Compound & Space group & Case & Theory & Remark & Result \\
\hline
MoIr3 & P63/mmc & Zr substituting for Ir, 16.7% Zr & r2SCAN & - & density of states N(E) averaged over approximately E$_{F}$ ± 0.4 eV 0.712 states/eV per atom \\
W$_{2}$Mo$_{2}$P$_{5}$As$_{3}$ & Cm, #8 & neutral P monovacancy (VP) (next to 2 Mo, 1 P and 2 W), supercell size: 36 atoms & r2SCAN+SOC & - & density of states N(E) averaged over approximately E$_{F}$ ± 0.4 eV 0.334 states/eV per atom \\
Zr$_{2}$WMoC$_{4}$ & P2/m, #10 & neutral W antisite on the Mo site (WMo), supercell size: 32 atoms & r2SCAN & - & density of states N(E) averaged over approximately E$_{F}$ ± 0.4 eV 0.288 states/eV per atom \\
Sc$_{5}$SiTe$_{5}$ & P-1, #2 & neutral Te monovacancy (VTe) (site 1 of 3), supercell size: 33 atoms & PBEsol & - & density of states N(E) averaged over approximately E$_{F}$ ± 0.4 eV 0.452 states/eV per atom \\
TaW2Mo2Si10 & I4/mmm & Sn substituting for Si (next to 5 Si, 1 Ta and 4 W), 2.5% Sn & SOGGA11 & - & density of states N(E) averaged over approximately E$_{F}$ ± 0.4 eV 0.180 states/eV per atom \\
La3CoBi & R-3m & - & HSE06 & - & density of states N(E) averaged over approximately E$_{F}$ ± 0.4 eV 0.725 states/eV per atom \\
Nb$_{5}$Mo$_{5}$Si$_{6}$ & P1, #1 & neutral N in an interstitial position (N$_{i}$), supercell size: 32 atoms & BEEF-vdW & - & density of states N(E) averaged over approximately E$_{F}$ ± 0.4 eV 0.599 states/eV per atom \\
Sr$_{2}$MgIn$_{2}$ & P4/mbm, #127 & Zn dopant on an In site (ZnIn), 1/12 substitution & r2SCAN+D3(BJ)+SOC & doubtful & density of states N(E) averaged over approximately E$_{F}$ ± 0.4 eV 0.745 states/eV per atom \\
Ta$_{2}$MoCo$_{8}$Ni & P3m1, #156 & neutral Co monovacancy (VCo) (next to 6 Co, 2 Mo, 1 Ni and 3 Ta), supercell size: 36 atoms & HSE06 & doubtful: the cells may be in different spin or electronic states, so their differences needn't come from the stated change & density of states N(E) averaged over approximately E$_{F}$ ± 0.4 eV 0.447 states/eV per atom; spin polarisation of the electronic states near the Fermi level 3.72 %; total magnetic moment per cell 38.16 Bohr magnetons \\
Rh$_{2}$AgSi & P4/mmm, #123 & Al dopant on a Si site (AlSi), 1/8 substitution & PBEsol & - & density of states N(E) averaged over approximately E$_{F}$ ± 0.4 eV 0.516 states/eV per atom \\
TiFeO$_{4}$ & I-4m2, #119 & Os dopant on a Fe site (OsFe), 1/5 substitution & r2SCAN+rVV10 & doubtful & density of states N(E) averaged over approximately E$_{F}$ ± 0.4 eV 0.193 states/eV per atom; spin polarisation of the electronic states near the Fermi level -7.40 %; total magnetic moment per cell 15.97 Bohr magnetons; maximum site-projected spin moment 3.642 Bohr magnetons \\
Ti$_{4}$MnRh$_{3}$ & P4/mmm, #123 & Ru dopant on a Rh site (RuRh) (next to 1 Mn, 5 Rh and 8 Ti), 1/12 substitution & r2SCAN+SOC & doubtful: the cells may differ in a second way, such as a distortion that only some of them made, so their differences needn't come from the stated change & density of states N(E) averaged over approximately E$_{F}$ ± 0.4 eV 0.852 states/eV per atom \\